DFT results

HSE06 run on hexagonal antiperovskite Ba3NSb (P6_3/mmc) finished: computed direct band gap = 1.43 eV
HSE06 run on CuInTe2 (I-42d), temperature: 300 finished: κph at 300 K along the most thermally conductive direction, from the BTE at the HSE06 level = 6.99 W/m·K, Tr(κL)/3 of the isotope-pure crystal at 300 K from the phonon Boltzmann equation with HSE06 = 6.91 W/m·K, relative contribution of four-phonon processes to the scattering of heat-carrying modes at 300 K, from the Boltzmann transport equation with HSE06 = 16.5 %, thermal-conductivity-weighted median phonon mean free path at 300 K from HSE06 BTE calculations = 125.3 nm, aa component of the lattice thermal conductivity tensor at 300 K (phonon Boltzmann equation, DFT-HSE06) = 6.78 W/m·K, b-axis lattice thermal conductivity at 300 K (HSE06, phonon BTE) = 6.78 W/m·K [experiment: thermal conductivity = 4.9 W/(m K) (chalcopyrite, 300 K)]
r2SCAN run on Hf2N3Sc (C2/m) finished: shear elastic modulus = 186 GPa, Young's modulus E = 450 GPa
r2SCAN run on Cu4La2Zn5 (133) surface (Fmmm) finished: work function = 3.5 eV
r2SCAN+U run on CrN2Ti (R-3m) finished: maximum local moment m_max = 2.33 μB, spontaneous magnetization = 0.63 T, spin polarization ratio at the Fermi energy (absolute value) = 85 %, magnetic energy difference ΔE = E_other − EFM (lowest-energy other order) = 94 meV per magnetic atom
strained cells' stresses (r2SCAN) run on Ba3In2O6 (I4/mmm) finished: AMSET input longitudinal modulus = 156 GPa
r2SCAN run on C3NbTi5 (C2/m) finished: net magnetic moment μ = 0.0 μB/atom
r2SCAN run on orthorhombic antiperovskite Ca3GeO (001) surface (Pnma) finished: E_vac − E_VBM = 1.9 eV
r2SCAN run on Cs2NiF6 (Fm-3m) finished: computed bandgap = 2.5 eV
r2SCAN run on Ho2SBr2 (R-3m) finished: energy of the first peak relative to the first inflection point = 0.7 eV
LDA run on Co3Ga3V2 (Immm) finished: shear elastic modulus = 99 GPa, Young's modulus E = 258 GPa
Boltzmann equation in the hybrid HSE06 run on O4SnV (Cmmm) finished: wave-like tunneling fraction of κL at 300 K from the Boltzmann transport equation with HSE06 = 2.33 %, mean ratio of phonon linewidth to phonon frequency at 300 K from the Boltzmann equation with HSE06 force constants = 2.05 %
r2SCAN+U run on spinel GeNi2O4 (100) surface (remark: may be polar) finished: specific surface energy = 1.7 J/m2
r2SCAN run on Cr5Se6S2 (P-3m1) finished: shear elastic modulus = 37 GPa, Young's modulus E = 91 GPa
r2SCAN run on Ag2BaS4Si (I222) finished: density ρ = 4.56 g/cm^3, energy above the lowest-energy combination of other phases = -26 meV per atom, crystal binding energy relative to isolated atoms = 4.10 eV/atom
r2SCAN run on DyNi6Si4 (P-6m2) finished: imaginary part of the interband dielectric function averaged over 800–2500 nm = 32.6, average C_abs/V of a small sphere in water (λ = 700–1350 nm) = 7.1 μm² per μm³, average C_abs/V of a small sphere in water (λ = 400–700 nm) = 16.6 μm² per μm³
HSE06 with spin-orbit coupling where it matters, averaged at 300 K, over all directions run on AsHgInSe (R3m) finished: average hole effective mass (HSE06) = 0.31 m_0
r2SCAN run on half-Heusler CoSbTi (F-43m) finished: shear elastic modulus = 85 GPa, Young's modulus E = 215 GPa [experiment: Young's modulus = 196 GPa (half-Heusler, polycrystal, PEM)]
r2SCAN, without spin-orbit coupling, over all directions run on GeSc2Te4 (R-3m) finished: effective mass of electrons = 1.47 m_0
r2SCAN run on CdO6Pt3 (Cmmm), temperature: 300 finished: r2SCAN-BTE phonon thermal conductivity at 300 K, maximised over all directions = 51.91 W/m·K, average LTC at 300 K excluding isotope scattering, from r2SCAN Boltzmann transport calculations = 42.71 W/m·K, r2SCAN BTE 4ph share of heat-carrying phonon scattering at T = 300 K = 6.0 %, phonon mean-free-path at a normalised accumulated thermal conductivity of 0.5 at 300 K (Peierls–Boltzmann equation, r²SCAN) = 169.0 nm, κL along a at 300 K (BTE, r2SCAN) = 39.74 W/m·K, lattice thermal cond. κ_latt ∥ b (T = 300 K, r2SCAN, Boltzmann eq.) = 33.18 W/m·K
r2SCAN run on NbMo4 (R-3m), (12-35) surface finished: specific surface energy = 3.1 J/m2
r2SCAN run on CaSe (F-43m) finished: V/N = 35 Å3/atom
Boltzmann equation in PET-MAD, on a structure that the potential relaxed and DFT didn't run on aragonite-type BLaO3, temperature: 300 finished: proportion of lattice thermal conductivity due to interband phonon tunnelling at 300 K (Boltzmann transport, machine-learned interatomic potential) = 9.36 %, relative weight of the four-phonon channel in the scattering of phonons that carry heat, from MLIP-based Boltzmann transport at 300 K = 6.8 %, phonon MFP at 50% of cumulative κL at 300 K from the Boltzmann transport equation with an MLIP = 12.8 nm, a-axis lattice thermal conductivity at 300 K (BTE, machine-learned potential) = 3.18 W/m·K, κL along b at 300 K (BTE, MLIP) = 3.36 W/m·K, c-axis κ_lat at 300 K from Boltzmann transport with a machine-learned force field = 3.46 W/m·K
r2SCAN+rVV10 run on Hf4N6U (Cmcm) finished: spectral bandwidth of optical hyperbolicity = 0.00 eV, chroma in the L*a*b* color space = 23, L* = 55, a* (+ red, − green) = 20, b* value = 10, lowest plasma energy ħω_p over all polarisations = 1.71 eV